Computed values

[rev-vdW-DF2] CCH2CHCC adsorbate on Ir(100): shortest bond from adsorbate C to surface Ir = 1.92 Å, longest C-C bond length within the adsorbate = 1.53 Å, C-H bond length within the adsorbate = 1.10 Å